DFT results

At the DFT-PBEsol level, In2Se(11-20) surface (P-3m1) (8.1 Å film) shows a computed band gap of 0.00 eV.
At the PBEsol+DMFT level, Rh3Ni2Pt2 (Cmcm) shows a computed band gap of 0.00 eV.